DFT results

BaLa3Bi4 (Pm-3m); linear response in PBEsol, with spin-orbit coupling; λ with SOC 0.32